Simulation summary

PBEsol+D3(BJ) gives gallium at the silicon position in tetragonal SiS₂ (1 in 8) (remark: doubtful: the moment doesn't fit the electron count, so bands are partly filled on this k-mesh) a net spin moment of the cell of 0.655 μB and a largest spin moment on one atom of 0.046 μB.